First-principles data

1. Mn1 Os2 Zr3 in P4/mmm, No. 123: r2SCAN modulus of elasticity in shear 76 GPa, Young's modulus (Y) 193 GPa
2. B2 Dy1 Fe5 in Immm, No. 71: r2SCAN modulus of elasticity in shear 103 GPa, Young's modulus (Y) 258 GPa
3. Ag2 Se3 Si1 in P2_1/c, No. 14: r2SCAN modulus of elasticity in shear 14 GPa, Young's modulus (Y) 37 GPa
4. Mg1 Ni3 Si2 in P6/mmm, No. 191: r2SCAN modulus of elasticity in shear 83 GPa, Young's modulus (Y) 212 GPa
5. Ba3 O1 Sb2 in Pbam, No. 55: r2SCAN modulus of elasticity in shear 20 GPa, Young's modulus (Y) 51 GPa
6. B3 Co1 Mn1 in Cmcm, No. 63: r2SCAN modulus of elasticity in shear 164 GPa, Young's modulus (Y) 402 GPa
7. Al5 Ga1 Mn4 in C2/m, No. 12: r2SCAN modulus of elasticity in shear 68 GPa, Young's modulus (Y) 163 GPa
8. Bi3 S1 Se2 in P-3m1, No. 164: r²SCAN+rVV10 modulus of elasticity in shear 19 GPa, Young's modulus (Y) 47 GPa
9. K2SnO3 (potassium metastannate) in Pnma, No. 62: r²SCAN+rVV10 modulus of elasticity in shear 25 GPa, Young's modulus (Y) 66 GPa
10. I7 Nb3 Te1 in P3m1, No. 156: r²SCAN+rVV10 modulus of elasticity in shear 18 GPa, Young's modulus (Y) 44 GPa
11. O3-NaTiO2: r2SCAN modulus of elasticity in shear 85 GPa, Young's modulus (Y) 209 GPa
12. AlSiO3 in P-31m: r2SCAN modulus of elasticity in shear 82 GPa, Young's modulus (Y) 208 GPa
13. Ag2 Li2 Sr1 in P4/mmm, No. 123: PBEsol modulus of elasticity in shear 14 GPa, Young's modulus (Y) 36 GPa
14. Al1 Cu2 Ga1 Se4 in I-4, No. 82: r²SCAN+rVV10 modulus of elasticity in shear 32 GPa, Young's modulus (Y) 83 GPa
15. As6 Re4 Se3 in R3m, No. 160: r2SCAN modulus of elasticity in shear 71 GPa, Young's modulus (Y) 175 GPa
16. Bi1 Mg1 Zr1 in P4/nmm, No. 129: r2SCAN modulus of elasticity in shear 37 GPa, Young's modulus (Y) 95 GPa